DFT results

[hybrid DFT (HSE06)] Ca2LuF7 [Imm2]: V/N = 12.3 A^3/atom
[r2SCAN+rVV10] trigonal Ge7Te2I10 [P-3m1, No. 164]: V/N = 33.8 A^3/atom
[DFT-PBE] tetragonal MnGe2 [I4/mcm, No. 140]: magnetization M = 0.53 μB per atom
[DFT (r2SCAN)] hexagonal ScCuSn [P6_3mc, No. 186], (10-12) facet: surface energy per unit area = 1.34 J m-2